Si-site Cr in quartz (silicon(IV) oxide) [P3$_{2}$21, trigonal] (ground-state structure at each charge state q) was studied in r2SCAN meta-GGA (remark: the supercell may bias an open shell's anisotropy; not checked against measurements), where its minimum principal component of the elastic dipole tensor for q = 0 (positive = expansive) equals 0.3 eV, its second-largest principal component of the elastic dipole tensor for charge state 0 (positive if the defect expands the lattice) equals 1.2 eV and its largest principal value of the elastic dipole tensor in charge state 0 (positive for lattice expansion) equals 2.8 eV.

O-site As in sinoite (disilicon dinitride oxide) was studied in HSE06 hybrid DFT (remark: a charge may not be stable; the host's gap may be too narrow; not checked against measurements), where its charge-state transition level (+3/+2) referenced to the VBM equals 0.55 eV, its charge-state transition level (+3/+2) under the CBM equals 6.05 eV, its charge-state transition level (+2/+1) referenced to the VBM equals 0.77 eV and its charge-state transition level (+2/+1) under the CBM equals 5.82 eV.